We ran PET-MAD-S 1.6 (machine-learned potential) on a lead atom occupying a platinum lattice site (Pb_Pt) in Pt2Si3 (P6_3/mmc, No. 194) (site fraction 1/12) and found that its substitution energy E_sub is 4.1 eV.

We ran DFT (r2SCAN) on a phosphorus atom occupying a nitrogen lattice site (P_N) in Co4N (tetracobalt nitride) (Pm-3m, No. 221) (site fraction 1/8) and found that its substitution energy E_sub is 1.7 eV.

When an aluminum atom occupying a zinc lattice site (Al_Zn) in Ga2Zn2Au2Ca (R-3m, No. 166) (site fraction 1/8) is calculated with DFT-PBEsol, the substitution energy E_sub is -0.3 eV.

We ran rev-vdW-DF2 on an arsenic atom occupying a selenium lattice site (As_Se) (site 1 of 4) in 6R-tantalum diselenide (R3m, No. 160) (site fraction 1/16) (remark: doubtful: it includes the strain energy of another functional's geometry) and found that its substitution energy E_sub is 1.1 eV.

When Sb substituting for Sn in Y5Ga2Sn (Fmmm) (1 in 4) is calculated with DFT-PBEsol (remark: doubtful: it relaxed to a cell whose proportions differ from the given one's by over 8%), the substitution energy E_sub is -0.5 eV.

We ran AM05 on As substituting for P (next to 2 Al, 1 Ga and 1 P) in GaAlP2 (C2/m) (1 in 16) (remark: doubtful: it includes the strain energy of another functional's geometry) and found that its substitution energy E_sub is 0.3 eV.

When an indium atom occupying a platinum lattice site (In_Pt) in L11 CuPt (R-3m, No. 166) (site fraction 1/16) is calculated with PET-MAD-S 1.6 (machine-learned potential), the substitution energy E_sub is 0.1 eV.

When O substituting for N (6-fold site) in Ca3Ta3WN8 (R-3m) (1 in 16) is calculated with DFT-PBEsol, the substitution energy E_sub is -1.9 eV.

When an indium atom occupying a tin lattice site (In_Sn) in Sn2GaMg9 (P4/mmm, No. 123) (site fraction 1/8) is calculated with r2SCAN+D3(BJ)-ATM, the substitution energy E_sub is 0.2 eV.

When a phosphorus atom occupying a sulfur lattice site (P_S) (site 4 of 4) in ZnHg2S2Se (Cm, No. 8) (site fraction 1/12) is calculated with PET-OMat-S (machine-learned potential), the substitution energy E_sub is 1.2 eV.

We ran PET-OMat-S (machine-learned potential) on an yttrium atom occupying a calcium lattice site (Y_Ca) in AuPtCa2 (Fm-3m, No. 225) (site fraction 1/16) and found that its substitution energy E_sub is -0.5 eV.

We ran PET-OMat-S (machine-learned potential) on a cadmium atom occupying a magnesium lattice site (Cd_Mg) in GaPt2Mg (I4/mmm, No. 139) (site fraction 1/8) and found that its substitution energy E_sub is 1.5 eV.

We ran SOGGA on a germanium atom occupying a titanium lattice site (Ge_Ti) in PtTi3 (Pm-3n, No. 223) (site fraction 1/24) (remark: doubtful: it includes the strain energy of another functional's geometry) and found that its substitution energy E_sub is -0.3 eV.

We ran MACE-MPA-0 (machine-learned potential) on an arsenic atom occupying a phosphorus lattice site (As_P) (site 1 of 2) in NaP2SbS6 (P2_1, No. 4) (site fraction 1/8) and found that its substitution energy E_sub is 1.0 eV.

We ran MS-PBEl on a cadmium atom occupying a mercury lattice site (Cd_Hg) (next to 1 S and 3 Se) in Hg3SSe2 (Cm, No. 8) (site fraction 1/18) (remark: doubtful: it includes the strain energy of another functional's geometry) and found that its substitution energy E_sub is -0.8 eV.

When As substituting for Te (site 1 of 3) in Ga8Te3Se4S (P1) (1 in 6) is calculated with SevenNet-l3i5+D3(BJ) (machine-learned potential), the substitution energy E_sub is 0.5 eV.